Computed values

With RPBE at r2SCAN's lattice, we obtain for the N-Be pair (N_As–Be_Ga) in ZB gallium arsenide (defect charge -1, point group C3v) a bond length N-Be (at the defect, 64-site cell, one k-point) of 1.764 Å.
With HSE06, we obtain for interstitial C in Ga7AlAs8 in F-43m (an ordered alloy, with the pure elements as reservoirs) (remark: a lower state may be missing; not checked against measurements) a formation energy with Fermi level in mid gap of 4.87 eV, a most stable charge with Fermi level in mid gap of 0.00 e, a formation energy with Fermi level at valence band top (charge +1) of 4.58 eV, a formation energy with Fermi level at valence band top (charge 0) of 4.87 eV and a formation energy with Fermi level at valence band top (charge -1) of 5.87 eV.
Calculations on hexagonal GaN (P63mc) with Y substituting for 6.25% of the Ga atoms (2.7×10²¹ cm⁻³) (neutral dopants in a periodic supercell, undoped r2SCAN lattice parameters, without SOC) with r²SCAN (remark: not checked against measurements) yield a mean energy of the Y d level in the conduction band (above the valence band edge) of 5.78 eV, a bottom of the Y d level in the conduction band (above the valence band edge) of 4.86 eV, a top of the Y d level in the conduction band (above the valence band edge) of 6.86 eV, a filling of the Y d level in the conduction band of 0.0 % and a share on Y of the Y d level in the conduction band of 35 %.
Calculations on the gas-phase dissociation PMe2(SiMe3) → PMe2 + SiMe3 with r2SCAN-D4//ωB97X-D3(BJ) (remark: not checked against measurements) yield a bond dissociation energy at 0 K of 2.82 eV.
Calculations on an O atom (bonded to 2 In and 1 Ga; 3.12 Å from the defect) at an O vacancy with one H 2.6 Å away (charge -1; as H on metal; the missing O was bonded to 3 In and 1 Zn; the metals nearest to the vacant site are In at 1.8 Å, Zn at 2.3 Å, In at 2.3 Å, In at 2.6 Å and Zn at 2.8 Å) in amorphous InGaZnO_x (In/Ga/Zn molar ratio 2/1/3) with HSE06 on r2SCAN geometries (remark: such values missed their lab check; a learned potential made the glass; it may ionize in a larger cell; metals trap two of the electrons, and in HSE06 such forms are almost never as stable as charge +1) yield a quadrupole coupling C_Q of ¹⁷O of 5.10 MHz.
With LC-ωPBE-D3(BJ)/SMD//B3LYP-D4, we obtain for hydrolytic cleavage of the germanium–silicon bond of the SiGe model compound GeH2(SiH3)-SiH3 by H2O in an aqueous medium (microsolvated with 1 extra H2O, in neat H2O, adduct-free direct route) (remark: this method missed its lab check; the change with temperature is unreliable; ωB97M-V's barriers for Ge and SiGe are far above those from measured etch rates) a log10 of the Eyring rate per bond in s⁻¹ (80 °C, in pure water) of -21.1 and a log10 of the Eyring rate per bond in s⁻¹ (160 °C, in pure water) of -15.9.
With rev-vdW-DF2 on r2SCAN+rVV10 geometries, we obtain for the reaction Hf-O + HCl → Hf-Cl + H-O of one molecule with one Hf-O bond in vitreous HfAl2O5 (one typical site with d(Hf–O) = 2.11 Å, CN(attacked Hf) = 7 O, CN(leaving O) = 2 Al + 1 Hf, angles at O = 100° and 101° to this bond) (remark: the same calculation in r2SCAN+rVV10 missed its lab check on reaction energies; a learned potential made the glass; other bonds change too; the search is unsure in glasses with a metal; the molecule falls apart with no barrier; the attacked bond doesn't fully break) a reaction energy (from the free gas and the empty glass, negative if favourable) of 1.97 eV.
Calculations on an O atom (neighbours Ga at 1.94 Å (which has 4 O), Ga at 1.95 Å (4 O), Ga at 2.06 Å (5 O), Zn at 2.31 Å (5 O)) in amorphous InGaZnO_x (In/Ga/Zn molar ratio 1/4/1) (defect-free, melt-quenched sample 1, broadened by 1 eV, energy scale aligned to the experimental peak of ZnO) with LAK with a full core hole on r2SCAN geometries (remark: such values missed their lab check; a learned potential made the glass) yield an onset of the O K-edge absorption (where the cross-section reaches 0.25 Mb) of 532.87 eV, a centroid of the O K-edge absorption (over 528 to 548 eV) of 538.34 eV and a peak energy of the O K-edge absorption (the only peak) of 534.0 eV.
With PBE0-D3(BJ)/SMD//B3LYP-D4, we obtain for aqueous Si-Ge scission with F⁻ as the etching species (SiH2(GeH3)-GeH3 cluster for SiGe) (1 explicit waters beyond the reactants, c(etchant) = 1 mol/L, associative) (remark: this method missed its lab check; with so few waters the separated reactants lie too high, so the etchant seems too reactive) a Gibbs energy of the product complex relative to the separated reactants (25 °C) of -38.1 kJ/mol.
Calculations on β-Ga2O3:Y (C2/m, [Y] = 6.3×10²⁰ cm⁻³, on 1.67% of Ga sites) (supercell with periodic neutral dopants, first shell 6 O, lattice vectors of the undoped host (r2SCAN)) with r²SCAN (remark: not checked against measurements) yield a mean linear lattice strain if the cell were freed of 0.271 %, a lattice strain along a if the cell were freed of 0.319 %, a lattice strain along b if the cell were freed of 0.347 %, a lattice strain normal to a and b if the cell were freed of 0.146 %, a linear lattice strain per dopant density of 4.27 Å³ and a calculated change in the band gap from the dopants' lattice strain alone of -0.064 eV.
With r²SCAN, we obtain for an O atom (bonded to 3 Zn; 3.92 Å from the defect) at interstitial H (charge -1; as a hydroxyl; nearest metals Zn at 2.4 Å, Ga at 2.6 Å, Zn at 2.6 Å, Ga at 2.7 Å and Zn at 2.8 Å) in amorphous InGaZnO_x (In/Ga/Zn molar ratio 1/1/4) (remark: not checked against measurements; a learned potential made the glass; the structure isn't a minimum in HSE06; it may ionize in a larger cell; metals trap two of the electrons, and in HSE06 such forms are almost never as stable as charge +1; includes a lasting rearrangement of the glass; without the cell's charged background, about 0.2 eV higher per unit of positive charge; with the core hole its sign may differ) an initial-state O 1s binding-energy shift (relative to its element's mean in the defect-free film) of -0.42 eV and an initial-state O 1s binding-energy shift (relative to the same atom without the defect) of 0.03 eV.
Calculations on the H-Mg pair (H_i–Mg_Al) in wurtzite aluminum nitride in P63mc (charge 0, Cs symmetry, local vibrational mode: the 3rd highest of 3, a bend or wag of H across its bond to N) with RPBE at r2SCAN's lattice yield a harmonic wavenumber of 983 cm-1.